{"compound": "gaseous P(NMe2)⁻", "system": "doublet, anion of: (dimethylamido)phosphorus", "method": "ωB97X-D3(BJ)", "P–N distance [Å]": 1.738}